Calculated properties

crystal  space group  functional  relative total energy ΔE of the rutile structure [meV atom⁻¹]
cesium oxide  Fm$\bar{3}$m  DFT (r2SCAN)  7